Calculated properties

Compound; Space group; lab value; Method; a-axis resistivity at 300 K [uOhm cm]; c-axis resistivity at 300 K [uOhm cm]
MnAu4; I4/m; -; PBEsol; 4.1; 4.2
hexagonal Pd2Si; -; resistivity = 18.9 μΩ cm (Fe2P type, single crystal, in the basal plane, 298 K), resistivity = 13.73 μΩ cm (single crystal, along c, 293 K); r2SCAN; 25; 18
TiTaN; P3m1; -; r2SCAN; 23; 15
hexagonal YNi6Si4; P-6m2; -; r2SCAN; 32; 17